PBEsol gives AsGa3P2 [I-4m2] ((001) in-plane biaxial strain of -3%) (remark: without LO-TO splitting) a highest-frequency Γ mode without LO–TO splitting of 382 cm^-1. HSE06 predicts that BiMoN3 [Cmcm] ((001) in-plane biaxial strain of -1%) (remark: without LO-TO splitting) has a highest-frequency Γ mode without LO–TO splitting of 933 cm^-1. r²SCAN gives AlNbRu2 [Fm-3m] (remark: without LO-TO splitting) a highest-frequency Γ mode without LO–TO splitting of 307 cm^-1. PET-OMat-S (machine-learned potential) predicts that CuRuSi2Sr [I-4m2] (remark: without LO-TO splitting) has a highest-frequency Γ mode without LO–TO splitting of 335 cm^-1.